formula & space group & case & method & remark & result \\
\hline
zinc blende boron arsenide & - & Mg_i & r²SCAN & a lower state may be missing & unpaired electron count at charge +2 0.0; unpaired electron count at charge +1 1; on-site magnetic moment of Mg in the +1 charge state, integrated over the PAW sphere 0.01 Bohr magnetons \\
2H-tungsten disulfide & - & Ni_i & r2SCAN+rVV10 & a lower state may be missing & unpaired electron count at charge +1 1; unpaired electron count at charge 0 0.0; on-site magnetic moment of Ni in the +1 charge state, integrated over the PAW sphere 0.37 Bohr magnetons \\
hexagonal lanthanum oxide & - & Sc_La & r²SCAN & - & unpaired electron count at charge +2 0.0; unpaired electron count at charge 0 0.0; unpaired electron count at charge -1 1; on-site magnetic moment of Sc in the -1 charge state, integrated over the PAW sphere 0.01 Bohr magnetons \\
3C-silicon carbide & F-43m & Mo_Si & r²SCAN & the spin is unsure & unpaired electron count at charge +2 0.0; unpaired electron count at charge +1 1; unpaired electron count at charge 0 2; on-site magnetic moment of Mo in the +1 charge state, integrated over the PAW sphere 0.82 Bohr magnetons; on-site magnetic moment of Mo in the 0 charge state, integrated over the PAW sphere 1.60 Bohr magnetons \\
ferroelectric orthorhombic hafnium oxide & - & Mo_i & r²SCAN & the spin is unsure; a lower state may be missing & unpaired electron count at charge 0 0.0; on-site magnetic moment of Mo in the +5 charge state, integrated over the PAW sphere 0.70 Bohr magnetons; on-site magnetic moment of Mo in the +4 charge state, integrated over the PAW sphere 1.43 Bohr magnetons; on-site magnetic moment of Mo in the +3 charge state, integrated over the PAW sphere 2.15 Bohr magnetons; on-site magnetic moment of Mo in the +1 charge state, integrated over the PAW sphere 0.77 Bohr magnetons \\
monoclinic As2Se3 & P21/c & interstitial Ti & r2SCAN+rVV10 & the spin is unsure; a lower state may be missing & unpaired electron count at charge +4 0.0; unpaired electron count at charge +3 1; unpaired electron count at charge +2 2; unpaired electron count at charge 0 0.0; unpaired electron count at charge -2 0.0; on-site magnetic moment of Ti in the +3 charge state, integrated over the PAW sphere 0.79 Bohr magnetons \\
ZrO2 & P42/nmc & interstitial W & r²SCAN & the spin is unsure; a lower state may be missing & unpaired electron count at charge +6 0.0; unpaired electron count at charge +5 1; unpaired electron count at charge +4 0.0; unpaired electron count at charge +2 0.0 \\
zinc blende ZnTe & - & Ru_Zn & r2SCAN+rVV10 & the spin is unsure & unpaired electron count at charge +2 0.0; unpaired electron count at charge +1 1; unpaired electron count at charge 0 2; unpaired electron count at charge -1 3; on-site magnetic moment of Ru in the +1 charge state, integrated over the PAW sphere 0.73 Bohr magnetons; on-site magnetic moment of Ru in the 0 charge state, integrated over the PAW sphere 1.48 Bohr magnetons \\
orthorhombic HZO & Cmmm & H_O, Wyckoff 4g, CN = 1 (Hf) + 2 (Zr), ⟨d⟩ = 2.10 Å & r²SCAN & - & unpaired electron count at charge +1 0.0; unpaired electron count at charge 0 1 \\
B-tantalum pentoxide & - & Br_O, 4e Wyckoff site, 2 Ta neighbours, mean distance 1.91 Å & r²SCAN & - & unpaired electron count at charge +3 0.0; unpaired electron count at charge +1 0.0; unpaired electron count at charge 0 1 \\
monoclinic boron carbide & Cm & H_C, lattice site of multiplicity 2 and Wyckoff letter a, bonded to 4 B, bond lengths averaging 1.56 Å & r²SCAN & - & unpaired electron count at charge +1 0.0; unpaired electron count at charge 0 1; unpaired electron count at charge -1 0.0; on-site magnetic moment of H in the 0 charge state, integrated over the PAW sphere 0.00 Bohr magnetons \\
bixbyite yttrium oxide & - & Ru_Y, lattice site of multiplicity 8 and Wyckoff letter a, bonded to 6 O, bond lengths averaging 2.28 Å & r²SCAN & the spin is unsure & unpaired electron count at charge +4 1; unpaired electron count at charge +3 2; unpaired electron count at charge +2 3; unpaired electron count at charge +1 2; unpaired electron count at charge 0 1; unpaired electron count at charge -1 0.0 \\